RbSnBr2Cl (I4/mcm) was studied in r2SCAN shifted to the HSE06 gap with spin–orbit coupling, where its refractive index perpendicular to the c axis at 589 nm equals 2.56 and its c-axis refractive index at 589 nm equals 2.40. TaAl28 (I-43m) was studied in DFT-r2SCAN, where its principal component of the electric field gradient at the tantalum site equals 0.00 ×10²¹ V/m².